First-principles data

orthorhombic WMg2O5 (space group Cmcm) / rMS-RPBEl / average electron effective mass 1.33 m₀
IrAg7 (space group Fm-3m), -1.5% biaxial strain in the (001) plane / r²SCAN / density 11.85 g/cm^3 / mean nearest-neighbour distance 2.828 Å / shortest Ir–X distance (X in the first shell) 2.828 Å / longest Ir–X distance (X = first-shell neighbor) 2.881 Å / strain along the (001) plane normal 2.194 %
rhombohedral AuK3C4N4 (space group R3c) / HSE (remark: doubtful: the cell isn't fully relaxed) / atomic volume 21 Å³ per atom
monoclinic Pt2TiS3Se3 (space group Cm) / HISS+SOC / theoretical E_g (direct) 1.455 eV
CsCl-type AlIr, (110) biaxial strain, ε = +1.5% / r²SCAN (remark: without LO-TO splitting) / highest optical phonon frequency at Γ 301 1/cm
orthorhombic Al3P2As (space group Imm2), (100) biaxial strain, ε = +0.5% / B1WC / theoretical energy band gap 2.2 eV
NbW2Mo5 (space group I4/mmm) / rev-vdW-DF2 (remark: doubtful: it includes the strain energy of another functional's geometry) / E_form 0.0 eV atom⁻¹
orthorhombic ordered Mg0.6Zn0.4O (space group Immm) / GGA-PBEsol / minimum optical phonon frequency ω_min at the Γ point (imaginary modes negative) 127.1 1/cm / average κ_L at 300 K 11.93 W/m·K / κ_l,avg (300 K, no isotope scattering) 12.14 W/m·K
tetragonal ordered AlP0.8As0.2 (space group I-4), P = 2 GPa / RS-DDH / theoretical E_g (direct) 2.599 eV
Rb2LiLuF6 (space group Fm-3m) / PET-MAD-S 1.6 (machine-learned potential) (remark: without LO-TO splitting) / highest optical phonon frequency at Γ 491 1/cm
Ca2VO3 (space group Immm) / HLE16 (remark: doubtful) / average electron effective mass 3.30 m₀
tetragonal PtRu2Ta (space group I-4m2) / r2SCAN-L / atomic volume 15 Å³ per atom